Computed values

crystal	symmetry	method	result
CrMnO6Y2	P21/c, No. 14	r2SCAN+U	maximum spin moment within an atomic sphere 3.29 μB; energy change from the most favourable altermagnetic order to the most favourable competing order -1.6 meV per magnetic atom
HfO3Rb2	Cmcm, No. 63	DFT-r2SCAN	volume 19 A^3/atom